First-principles data

[r2SCAN meta-GGA] orthorhombic ZrCaO3, Au at the Zr position (AuZr), 1 in 8: calculated widest band gap in the vicinity of the Fermi level = 1.691 eV, calculated energy gap between occupied and unoccupied states = 0.213 eV